First-principles data

AlPt2Y(11-20) surface (space group R-3m, no. 166), 4.3 Å thick layer by HSEsol (remark: doubtful) => electronic density of states near the Fermi level (within about 0.2 eV) 0.220 states/eV per atom
Cu3VO6(100) surface (space group Cmc2_1, no. 36), 7.9 Å thick layer by HSEsol => largest local spin magnetic moment μ_spin 0.762 Bohr magnetons
TiCsTe2(001) surface (space group C2/c, no. 15), 8.8 Å thick layer by DFT-PBEsol => net magnetic moment μ 0.2 μ_B/atom
Al6GaP4As3 (space group R3m, no. 160), neutral arsenic-site vacancy (VAs) (site 2 of 3), 42-site supercell, all Δμ = 0 relative to the elemental phases by DFT (r2SCAN) => E_form 4.5 eV